Simulation summary

According to BEEF-vdW, Ga substituting for Zn (site 3 of 3) in MgCu4Zn3 (P4/mmm) (1 in 12) (remark: doubtful: it includes the strain energy of another functional's geometry) has a substitutional energy of 0.0 eV. According to SevenNet-0 (machine-learned potential), a S substitutional on O (SO) (4-fold site) in monoclinic BaSiP2O8 (C2/m, monoclinic) (1 out of 24) has a substitutional energy of 3.3 eV. According to MS2, a Li substitutional on Mg (LiMg) in tetragonal Mg2BaGe2 (I4/mmm, tetragonal) (1 out of 10) (remark: doubtful: it includes the strain energy of another functional's geometry) has a substitutional energy of -0.1 eV. According to r²SCAN, a P substitutional on Te (P(Te)) (site 1 of 3) in monoclinic Pd3VTe8 (C2/m, monoclinic) (1 out of 24) (remark: not the ground state) has a substitutional energy of 0.8 eV. At the r²SCAN level, a Sr substitutional on Ba (SrBa) (7-fold site) in orthorhombic barium orthosilicate (1 out of 8) shows a substitutional energy of -0.2 eV. At the GGA-PBEsol level, a Nb substitutional on Al (NbAl) in C11b AlCr2 (I4/mmm, tetragonal) (1 out of 9) shows a substitutional energy of 0.6 eV. According to GGA-PBEsol, a vanadium substitutional on Ti in tetragonal Al4ZnNi2Ti (I4/mmm, tetragonal) (1 out of 4) (remark: doubtful: it relaxed to a cell whose proportions differ from the given one's by over 8%) has a substitutional energy of 0.6 eV. According to GGA-PBEsol, a W substitutional on vanadium (W(V)) in cubic IrMoV2 (Fm-3m, cubic) (1 out of 16) has a substitutional energy of 1.1 eV.